DFT results

## TlScO3 (space group R3c)
DD-r2SCANH with spin-orbit coupling results
E$_{g}$^dir − E$_{g}$ (DD-r2SCANH): 0.00 eV

## monoclinic TaSnO$_{3}$N (space group Cm, no. 8)
r2SCAN meta-GGA results
calculated energy gap: 2.01 eV

## wurtzite-derived ZnSiN$_{2}$, temperature: 300, grain: 20
Boltzmann equation in r2SCAN results
average lattice thermal conductivity at 300 K from the Boltzmann transport equation with r2SCAN: 57.27 W/m·K
κ$_{lat}$ along the lowest-conductivity axis (T = 300 K, BTE, r²SCAN): 52.38 W/m·K
κ$_{L}$ anisotropy (max/min) at 300 K from the r²SCAN phonon BTE: 1.20
r2SCAN BTE mode-averaged phonon linewidth normalized by frequency at 300 K: 0.75 %
r2SCAN BTE coherent share of κ$_{lat}$ at 300 K: 0.40 %
direction-averaged κ$_{L}$ (r2SCAN, 300 K, 20 nm grains): 4.8 W/m·K

## monoclinic TiYO$_{3}$ (space group P2$_{1}$, no. 4)
r2SCAN+U results
shear modulus: 69 GPa
modulus of elasticity: 179 GPa

## monoclinic Sc$_{4}$Lu$_{2}$SiS$_{5}$ (space group Cm, no. 8)
r2SCAN meta-GGA results
width of the hyperbolic energy window: 0.00 eV
chroma √(a*² + b*²): 10
CIELAB lightness: 56
CIE a*: -6
CIE 1976 colour parameter b*: -9
lowest plasma energy ħω_p over all polarisations: 4.18 eV

## MnCN2 (space group R-3m)
r2SCAN meta-GGA results
attenuation length at a wavelength of 30.4 nm from time-dependent DFT: 21.0 nm
attenuation length at a wavelength of 58.4 nm from time-dependent DFT: 9.0 nm
reflectivity at 30.4 nm (TDDFT): 0.84 %
reflectivity at 58.4 nm (TDDFT): 10.5 %

## tetragonal In$_{2}$CdSiAs$_{4}$ (space group I-42m, no. 121)
r2SCAN+rVV10 results
phononic thermal conductivity κ$_{ph}$ parallel to the crystallographic a axis at 300 K from the BTE at the r2SCAN level: 8.91 W/m·K
lattice thermal conductivity along the b axis at 300 K (BTE, r2SCAN): 8.91 W/m·K
c-axis lattice thermal conductivity at 300 K from the Boltzmann transport equation with r2SCAN: 7.85 W/m·K
phonon mean free path at which the normalized cumulative κ$_{L}$ reaches 0.5 (BTE with r2SCAN, T = 300 K): 185.8 nm
mean κ$_{lat}$ at 300 K with no phonon–isotope scattering (r2SCAN phonon BTE): 8.63 W/m·K
four-phonon scattering rate of heat-carrying phonons normalized to their total rate at 300 K (Boltzmann equation, r2SCAN functional): 15.5 %

## monoclinic Cu$_{3}$PSe$_{3}$S (space group Cm, no. 8)
HSE06 hybrid DFT results
E$_{form}$: -0.29 eV atom⁻¹

## triclinic NO$_{3}$SBF$_{4}$ (space group P1, no. 1)
BSE on r2SCAN results
N K-edge XLD: 25.98 Mb
BSE core-exciton binding energy of the first N K-edge peak: 8.0 eV

## tetragonal NaK$_{2}$SbS$_{4}$ (space group I-42m, no. 121)
r2SCAN+rVV10 results
average volume per atom: 26.0 Å³/atom

## orthorhombic InSi$_{2}$P(011) surface (space group Pmm2, no. 25)
r2SCAN+rVV10 results
remark: may be polar
E$_{surf}$: 1.15 J/m^2

## ZrPd2 (space group I4/mmm), (001) surface
r2SCAN meta-GGA results
WF: 4.49 eV

## tetragonal ZnMoTi$_{2}$ (space group P4/mmm, no. 123), spin-orbit: if heavy
r2SCAN with the coupling to phonons results
electronic heat capacity coefficient calculated with r2SCAN, after any correction for spin-orbit interaction: 14.25 mJ/(mol K²)

## tetragonal ordered In$_{0.8}$Ga$_{0.2}$P (space group I-4, no. 82)
HSE06 hybrid DFT results
average volume per atom: 24.5 Å³/atom

## trigonal MgLa$_{2}$S$_{3}$ (space group P-3m1, no. 164)
r2SCAN+rVV10 results
total magnetic moment per atom: 0.00 μ_B/atom

## beta-Ta (space group P42/mnm), (001) surface
r2SCAN meta-GGA results
WF: 3.92 eV
experiment: Ta (Im-3m): work function 4.15 eV (single crystal, (001) face)